Computed values

Compound	Symmetry	Functional	Enthalpy of formation [eV per atom]	experimental value
UPb	Pm-3m, No. 221	DFT-PBEsol	0.55	UPb (phase not stated): formation enthalpy = -37.6 kJ/mol (298 K)